Ti<sub>2</sub>WAl<sub>3</sub> (Cmmm) by optB86b-vdW → calculated band gap 0.0 eV
monoclinic ordered Nb2CSe0.5S0.5Te (Cm, monoclinic), +1.5% biaxial strain in the (100) plane, other dimensions held by DFT (LDA) → calculated band gap 0.0 eV
TaPt2Al (P4/mmm) by DFT-HSE06 → calculated band gap 0.0 eV
Zr2InC (Cm) by DFT-HSE06 → calculated band gap 0.0 eV